Within the bands' velocities (r²SCAN, with PBEsol's spin-orbit correction), ScHf₂N₃ [No. 71] (spin-orbit: if heavy) is found to have an unscreened free-carrier plasma energy (r2SCAN meta-GGA, any SOC correction included) of 7.36 eV.
Within the bands' velocities (r²SCAN, with PBEsol's spin-orbit correction), Y3As2Te [P-3m1] is found to have an unscreened free-carrier plasma energy (r2SCAN meta-GGA, any SOC correction included) of 3.41 eV.
LiAuBi [F-43m] was studied in the bands' velocities (r²SCAN, with PBEsol's spin-orbit correction), where its unscreened free-carrier plasma energy (r2SCAN meta-GGA, any SOC correction included) equals 4.97 eV.